DFT results

Crystal  Space group  Case  Theory  Result
GaAlBAs3  Cm  neutral As vacancy (site 2 of 3), 36-atom cell  r2SCAN  net magnetic moment of the simulation cell (spin only) 1 Bohr magnetons; largest atomic spin magnetic moment 0.274 Bohr magnetons
La₂Ir₂Al₂Ga  C2/m  -  HISS+SOC  N(E) within ~0.4 eV of E_F 0.423 states/eV per atom; enthalpy of mixing ΔH_mix from the C2/m end members La₂Ir₂Al₃ and La₂Ir₂Ga₃ 3.667 meV per atom